We ran DFT (PBEsol) on polar orthorhombic (Pca21) ZrO2 with Ce on 9.38% of the cation sites (stress-free, one quasi-random Zr29Ce3O64 cell, single domain, axis 1 the long one and 3 along the polarization as counted from fluorite) (remark: not checked against measurements) and found that its d33 piezoelectric coefficient is -3.2 pm/V, its d31 piezoelectric coefficient is -1.7 pm/V, its d32 piezoelectric coefficient is -2.8 pm/V, its d15 piezoelectric coefficient is -2.4 pm/V, its d24 piezoelectric coefficient is 10.4 pm/V and its d33,f (clamped film, along c) is -4.75 pm/V. We ran r2SCAN+rVV10//rev-vdW-DF2 on the reaction Rh(C2H4)2Cp(g) + 5/2 CH3OH(g) → Rh(s) + 2 C2H4(g) + 5/2 HCHO(g) + 5/2 C2H2(g) + 5/2 H2(g) (remark: this method missed its lab check, putting depositions too far uphill) and found that its electronic energy change of the reaction, ΔE is 9.32 eV, its Gibbs free energy of reaction at 200 °C and 1 bar partial pressure of each gas is 4.13 eV, its Gibbs free energy of reaction at 300 °C and 1 bar partial pressure of each gas is 3.25 eV and its Gibbs free energy of reaction at 400 °C and 1 bar partial pressure of each gas is 2.37 eV. We ran scalar-relativistic r2SCAN on the V + Ba system (two neutral atoms in free space) (for the lowest-energy unrestricted determinant found) and found that its ⟨S²⟩(R = 1.3 Å) is 3.76, its ⟨S²⟩(R = 1.4 Å) is 3.77, its ⟨S²⟩(R = 1.5 Å) is 3.78, its ⟨S²⟩(R = 1.6 Å) is 3.79, its ⟨S²⟩(R = 1.8 Å) is 8.79 and its ⟨S²⟩(R = 2 Å) is 8.87. We ran HSE06 on r2SCAN geometries on an O atom (bonded to 3 In and 1 Ga; 3.91 Å from the defect) at interstitial H (charge -1; as a hydroxyl; nearest metals Ga at 2.4 Å, In at 2.5 Å, Ga at 3.0 Å, In at 3.3 Å and Ga at 3.3 Å) in a-In–Ga–Zn–O with cation ratio In:Ga:Zn = 1:2:1 (remark: such values missed their lab check; a learned potential made the glass; metals trap two of the electrons, and in HSE06 such forms are almost never as stable as charge +1; includes a lasting rearrangement of the glass) and found that its ¹⁷O C_Q is 4.05 MHz. We ran transition-state theory on ωB97M-V//r2SCAN+rVV10 on tetrakis(ethylmethylamido)hafnium adsorbed on a full inhibitor layer of acetic acid (bound by AcOH + NH2* → C2H3O2* + NH3; 4.3 per nm²) on a-Si3N4 with 4.3 NH2/nm² and 4.3 NH/nm² (10 Pa gas pressure, 1.16 nm² cell) (remark: not checked against measurements; crowded by its periodic images; one patch of a glass that a learned potential made; the slab has a lower form; with estimated vibrations) and found that its log10 of the equilibrium fractional coverage by the intact molecule at 250 °C, ignoring reactions is -6.7. We ran B2GP-PLYP-D3(BJ)//ωB97X-D3(BJ) on the gas-phase dissociative electron attachment e⁻ + MoH2Cl3 → MoHCl3 + H⁻ (remark: not checked against measurements) and found that its thermochemical threshold at 0 K is 1.35 eV. We ran hybrid DFT (HSE06) on a substitutional Na impurity at the Y site in YAG (YAG) and found that its spectral width of the emission at T = 300 K (e⁻ capture, initial q = -1) is 0.75 eV. When perovskite LaAlO3 ((001) film at +1% biaxial strain, space group Imma) is calculated with r2SCAN+rVV10 (remark: not checked against measurements), the ⟨La–X⟩ bond length is 2.654 Å, the shortest La bond length is 2.497 Å, the La effective coordination number is 11.2, the maximum atomic displacement of La relative to its ideal position is 0.00 Å, the ⟨Al–X⟩ bond length is 1.904 Å and the shortest Al bond length is 1.886 Å. We ran DFT (PBEsol) on diffusion of the interstitial C along the Σ5 (310)[001] symmetric tilt grain boundary in CsCl-type RuAl (remark: not checked against measurements) and found that its energy of the defect at the boundary minus that of the same defect in bulk RuAl is -0.86 eV. We ran hybrid DFT (HSE06) on a defect pair of an In-site vacancy and antisite P on the In sublattice in zinc-blende indium phosphide (#216) (minimum-energy configuration at every charge state) and found that its ΔEf (q = -1, EF = E_VBM) at a hydrostatic volume change ΔV/V0 = -1.5% is -260 meV, its ΔEf (q = -1, EF = E_VBM) at a hydrostatic volume change ΔV/V0 = +1.5% is 228 meV, its E_f(ε) − E_f(0) for charge state q = -1 with EF at the VBM, biaxial strain ε = -2% in the (001) plane, most favorable orientation is -465 meV, its E_f(ε) − E_f(0) for charge state q = -1 with EF at the VBM, biaxial strain ε = +2% in the (001) plane, most favorable orientation is 48 meV, its change in defect formation energy at -1% strain under uniaxial stress along [110] for charge state -1, most favorable orientation, Fermi level at the VBM is -142 meV and its change in defect formation energy at +1% strain under uniaxial stress along [110] for charge state -1, most favorable orientation, Fermi level at the VBM is -4 meV. When the transition state in the aqueous cleavage of the Si-O bond of Si(CH3)3-OSiH3 (a cluster model of a low-k organosilicate) by HF with H3O⁺ (3 further explicit waters, etchant at 1 mol/L, its parts already together, direct path with no adduct; at this point: Si-F forms, Si-O breaks and 3 H transfers) is calculated with ωB97M-V/SMD//B3LYP-D4, the WBI of the Si–O bond to the leaving group is 0.42, the IAO net charge q(Si) of the central atom is 1.53 e, the leaving O atom charge (IAO) is -0.85 e and the Wiberg index of the developing Si···F bond is 0.20. We ran LAK on r2SCAN geometries on a Zn atom (neighbours O at 1.94, 1.96 and 1.98 Å; nearest metal Ga at 2.80 Å; 1.84 Å from the defect) at an O vacancy (charge +1; the missing O was bonded to 1 Ga and 3 Zn; nearest metals Ga at 1.7 Å, Zn at 1.8 Å, Zn at 2.8 Å, Zn at 2.8 Å and Zn at 3.1 Å) in amorphous Ga-Zn oxide (Ga:Zn = 1:5) (remark: a learned potential made the glass; this form is never the stable one in HSE06) and found that its s-projected atomic spin population (PAW sphere) is 0.022 electrons, its spin-up minus spin-down p occupancy of the atom's PAW sphere is 0.043 electrons and its d-projected spin population within the atomic PAW sphere is 0.021 electrons. We ran RPBE//r2SCAN+rVV10 on the reaction SiH4(g) → SiH3* + H* (dissociative adsorption) at facing atoms of two dimer rows (bare Si and bare Si) on clean (001) surface of silicon with 2×1 periodicity (lateral cell area of 2.36 nm²) (remark: r2SCAN+rVV10 missed its lab check on barriers; a state with two lone dangling bonds may have a lower, spin-polarized form) and found that its activation energy with respect to the adsorbed reactant is 0.12 eV, its ΔE‡ measured from the infinitely separated reactants is 0.27 eV, its reverse activation energy is 1.57 eV and its overall reaction barrier, maximum energy rise from any state to a subsequent state is 0.27 eV. When the etch step CF4(g) → CF3 (on 1 O) + F (on 1 Hf) (CF4 breaking its C-F bond) on clean (-111) facet of m-HfO2 (A = 1.31 nm² per surface cell) is calculated with rev-vdW-DF2//r2SCAN+rVV10 (remark: not checked against measurements), the adsorption energy of the unreacted molecule (negative = exothermic) is -0.25 eV and the ΔE_rxn (separated reactants → product) is -1.89 eV. When an added O atom (bonded to 5 Ti at 2.08 to 2.20 Å; 2.3 Å into the electrode from the electrode's outer plane) at interstitial O (2.3 Å into the electrode from the electrode's outer plane) in a stack of amorphous HfO2 sandwiched between TiN(001) electrodes with 5.2 additional O atoms/nm² is calculated with r2SCAN ΔSCF (remark: atoms' shifts narrowly missed their lab check; one small model of the interface; the stack has a lower, rebuilt form; includes a wider rearrangement of the stack; the shift's zero is unsure by a few tenths of an eV; includes this model's interface dipole), the O 1s XPS chemical shift from the mean binding energy 3–5.5 Å from the metal electrode in defect-free amorphous HfO2 is 0.86 eV. We ran RPBE on r2SCAN geometries on Na migration by the vacancy mechanism in ZrN (Fm-3m) (on Zr's site, paired with a vacancy of Zr) (remark: the same calculation in r2SCAN missed its lab check) and found that its diffusion activation energy at constant vacancy concentration is 3.62 eV. We ran RPBE on r2SCAN+rVV10 geometries on a (001)-oriented ferroelectric PbTiO3 film (P4mm) sandwiched between short-circuited TiN(001) electrodes (16 cation planes thick, ending in TiO2 below and PbO above, rock-salt TiN strained to fit the film, abrupt single-domain model, polarized toward the top interface) (remark: the same calculation in HSE06 missed its lab check; the electrode is strained by up to 8.1%; sensitive to the k-mesh; carriers spilled into the film in r2SCAN+rVV10, so barriers and fields reflect a pinned band edge, not the interface) and found that its electron Schottky barrier height with polarization pointing away from the interface is -0.05 eV, its electron Schottky barrier height with polarization pointing toward the interface is -0.23 eV, its hole barrier height for polarization directed away from the interface is 1.81 eV and its hole barrier height for polarization directed toward the interface is 1.99 eV. When a Si atom (bonded to 1 O at 1.66 Å and 3 Si at 2.38 to 2.40 Å; 0.6 Å into the Si from the Si/SiO2 interface at the channel's lower face) in a stack of HfO2/SiO2 on Si(110) is calculated with HSE06 ΔSCF (remark: atoms' shifts narrowly missed their lab check; one small model of the interface; the frozen core made Si's shifts 12% too large in test molecules), the Si 2p core-level shift with respect to the mean binding energy in the silicon interior is 0.87 eV. When gaseous CF3CH=CHF (name: (E)-1,3,3,3-tetrafluoropropene) is calculated with CCSD(T)//ωB97X-D3(BJ) (remark: not checked against measurements; the ion is at best metastable), the vertical detachment energy of the anion is 0.77 eV. When an In atom (neighbours O at 2.05, 2.06, 2.12, 2.16 and 2.20 Å; nearest metal Zn at 3.10 Å; 5.12 Å from the defect) at an O vacancy (charge +1; the missing O was bonded to 1 Ga and 2 Zn; nearest metals Ga at 1.5 Å, Zn at 1.8 Å, Zn at 2.1 Å, Zn at 3.4 Å and Ga at 3.6 Å) in InGaZnO4 in a low-density amorphous state at 5.24 g/cm³ is calculated with DFT (r2SCAN) (remark: a learned potential made the glass; this form is never the stable one in HSE06), the s-projected atomic spin population (PAW sphere) is 0.003 electrons, the spin-up minus spin-down p occupancy of the atom's PAW sphere is 0.002 electrons and the d-projected spin population within the atomic PAW sphere is 0.001 electrons. We ran DD-r2SCAN on Be on a lattice site in carbon (#227) (minimum-energy configuration at every charge state) (remark: the spin is unsure) and found that its algebraically smallest eigenvalue of Pij, the elastic dipole tensor, in the 0 charge state (positive if the crystal expands) is 9.6 eV, its intermediate principal elastic dipole component, charge 0 (sign convention: positive = expansive) is 9.6 eV and its maximum eigenvalue of the elastic dipole tensor Pij for q = 0 (positive = expansive) is 18.9 eV. We ran CCSD(T)//PBE0-D3(BJ) on the gas-phase reaction GaCl3(OMe2) → GaCl3 + Me2O and found that its bond dissociation enthalpy (BDE) at 298 K is 105.9 kJ/mol. We ran DFT (r2SCAN) on a C vacancy near the interface of SiO2 on the polar faces of 4H-SiC (0.6 Å into the 4H-SiC from interface 2, the C face, (000-1), of 4H-SiC against SiO2, at a site bonded to 4 Si) (remark: one site in one model; one charge is only metastable; the same calculation in HSE06 missed its lab check) and found that its ε(-1/-2) − E_VBM, 4H-SiC is 2.77 eV. When the reaction Si-N + H2O → Si-OH + H-N of one molecule with one Si-N bond in a-SiCN:H with 39 at.% H (modeled as Si36N22C28H54) (min. found across such bonds) is calculated with PBE0-D3(BJ) on r2SCAN+rVV10 geometries (remark: barely checked against measurements; the glass is a bond-switching model; probably about 0.2 eV too low, to judge by coupled cluster on molecules), the energy of the activated complex relative to the free gas and the bare glass is 0.41 eV.